DFT results

## monoclinic AgCu2Ni3O6 (space group No. 12)
r²SCAN results
remark: doubtful
formation energy: -0.82 eV per atom

## hexagonal OSb2Sr2Zn2 (space group No. 194)
HSE06 results
theoretical Eg (direct): 1.735 eV

## V2NbCN2 (space group Imm2)
r²SCAN results
electron-phonon coupling constant λ: 0.311
electronic mean free path at T = 300 K: 7.355 nm

## La2GaAl2Ge (space group P-6m2)
LAK results
density of electronic states g(E) within roughly 0.2 eV on either side of the Fermi level: 0.381 states/eV per atom

## tetragonal AgCOsY2 (space group No. 123)
HSE06 results
density of electronic states g(E) within roughly 0.2 eV on either side of the Fermi level: 0.348 states/eV per atom
isotropic shear modulus μ (Hill approximation): 66.47 GPa
modulus of elasticity (Hill average): 169.3 GPa
c11: 226.6 GPa
c12: 28.79 GPa
c13: 52.96 GPa

## monoclinic ordered Hf0.75Ti0.25O2 (space group No. 12), -1.6% biaxial strain in the (001) plane
RS-DDH results
theoretical VBM–CBM gap: 4.61 eV

## GaAl3N4 (space group P3m1), at 15 GPa
r²SCAN results
volumetric strain: -6.157 %

## TaNbBi2 (space group Pmm2)
rev-vdW-DF2 results
atomic volume: 23.6 Å³/atom